DFT results

* Zn8SeTe7 (space group Pmm2), +3.6% shear strain between [100] and [001]: optB88-vdW+U calculated min. direct gap 0.951 eV